{"compound": "GaBP2", "space_group": "P-4m2", "system": "Zn dopant on a Ga site, 1 in 8", "method": "DFT (PBE)", "lattice constant a [Å]": 3.483, "lattice constant c [Å]": 5.215, "mean distance from the doped site to its 4 nearest neighbours [Å]": 2.302, "change in volume per atom [%]": -0.567}
{"compound": "BaTaNb2O6", "space_group": "Amm2", "system": "neutral Nb vacancy, 30-atom cell, from the pure elements", "method": "DFT (r2SCAN)", "remark": "doubtful: it includes the strain energy of another functional's geometry", "formation energy [eV]": -0.66}